Computed values

Crystal  Symmetry  Functional  Remark  Result
cubic Rb$_2$NaHgF$_6$  Fm$\bar{3}$m, no. 225  r²SCAN  doubtful: the cells may differ in a second way, such as a distortion that only some of them made, so their differences needn't come from the stated change  density of states within about 0.4 eV of the Fermi level 0.504 states/eV per atom
Hf3TiN  Amm2  GGA-PBEsol  doubtful: it relaxed to a cell whose proportions differ from the given one's by over 8%  density of states within about 0.4 eV of the Fermi level 0.777 states/eV per atom; highest zone-centre vibration of the computed cell 545.4 cm⁻¹; energy of mixing from Ti4N and Hf4N in the Cmmm structure 29.81 meV/atom